- Zr2NbV2Re (C2/m), -1.5% biaxial strain in the (010) plane: DFT (PBEsol) density of states N(E) averaged over approximately EF ± 0.2 eV 1.112 states/eV per atom, elastic strain energy 6.578 meV atom⁻¹, mean in-plane stress σ∥ (positive = tensile) -4.019 GPa
- rhombohedral Li2NbO6Ta (R3, No. 146), +1.6% uniaxial strain along [11-20], other dimensions held: HSE06@PBE calculated minimum vertical band gap 5.425 eV
- rhombohedral InSbSe3 (R3m, No. 160), +1.5% biaxial strain in the (0001) plane: PBEsol+D3 cell volume per atom 25.4 Å³/atom
- cubic Hf2LaNaO6 (Fm-3m, No. 225): HSE06 hybrid DFT calculated minimum vertical band gap 4.627 eV
- tetragonal N2Se2SnW (P4mm, No. 99): PBE+D3(BJ) lattice constant a 3.784 Å, c lattice constant 7.555 Å, mass density 7.499 g/cm³, mean nearest-neighbor separation 2.263 Å
- phenacite-type germanium nitride, started as P63: HSE06@PBE calculated minimum vertical band gap 3.630 eV
- tetragonal HfN5Zr4 (I4/m, No. 87): SCAN calculated VBM–CBM gap 0.00 eV
- cubic Laves phase HfZn2: DFT (PBE) electronic DOS g(EF) 1.419 states/eV per atom, isotropic shear modulus μ (Hill approximation) 57.99 GPa, Hill Young's modulus EH 148.1 GPa, elastic stiffness c11 187.0 GPa, elastic stiffness c12 72.82 GPa, elastic stiffness c44 58.61 GPa
- tetragonal Ba2AlTaO6 (barium aluminum tantalate) (P4/mmm, No. 123): DFT (PBEsol) (remark: doubtful) mean clamped-ion dielectric constant 4.985, polarization-averaged long-wavelength refractive index 2.233
- monoclinic CO8Si2Sn (C2, No. 5): rSCAN calculated minimum vertical band gap 3.755 eV
- rhombohedral Pb8S6SeTe (R-3m, No. 166), -1% uniaxial strain along [0001]: DFT (PBE) average strain perpendicular to the loading direction 0.335 %
- NaAg3O2 (R-3m), at 7.5 GPa: DFT (PBEsol) lattice constant a 6.153 Å, c lattice constant 8.830 Å, mass density 6.513 g/cm³, mean nearest-neighbor separation 2.000 Å, average distance from the Na site to its 2 nearest neighbors 2.041 Å
- trigonal AgCuPdSb (P3m1, No. 156): PET-OMAD-S (machine-learned potential) elastic stiffness c44 37.77 GPa, VRH Poisson's ratio 0.439
- monoclinic Ag5In4Sn (Cm, No. 8): rSCAN calculated VBM–CBM gap 0.00 eV
- Cs2CaH2Cl2 (P4/mmm): GW (G0W0@PBE) calculated minimum vertical band gap 6.559 eV
- monoclinic HfSi8Ta2Ti (Pm, No. 6), -2.4% biaxial strain in the (001) plane: DFT (PBEsol) density of states N(E) averaged over approximately EF ± 0.4 eV 0.400 states/eV per atom
- orthorhombic O5Sc2Sn (Cmcm, No. 63): DFT (PBEsol) mass density 4.483 g/cm³, mean nearest-neighbor separation 2.030 Å, lattice constant a 3.929 Å, lattice constant b 10.42 Å, c lattice constant 10.44 Å, average distance from the Sc site to its 6 nearest neighbors 2.126 Å
- tetragonal HfO6Sr2Ti (I4/m, No. 87): DFT (PBE) (remark: without LO-TO splitting) top zone-centre optical mode 796 cm-1
- orthorhombic N4Ta3W (Imm2, No. 44), +2% biaxial strain in the (010) plane: DFT (PBEsol) cell volume per atom 10.8 Å³/atom
- NaCaBO3 (C2/c): DFT (PBEsol) (remark: doubtful) directionally averaged hole effective mass (harmonic mean) 2.078 m_0
- tetragonal NSW4 (I-4m2, No. 119): LAK (remark: doubtful: it includes the strain energy of another functional's geometry) heat of formation 0.53 eV atom⁻¹
- tetragonal GeIr2Si2 (I4/mmm, No. 139), +1.5% biaxial strain in the (001) plane: r2SCAN meta-GGA density of states N(E) averaged over approximately EF ± 0.2 eV 0.397 states/eV per atom, elastic strain energy 7.379 meV atom⁻¹, mean in-plane stress σ∥ (positive = tensile) 4.639 GPa
- Ruddlesden-Popper strontium orthotitanate, at 6 GPa: r2SCAN meta-GGA (remark: doubtful) average electron effective mass 0.63 m_0
- Li8MnZnSi3 (R3c): DFT (PBE) magnetic moment 0.00 μB per atom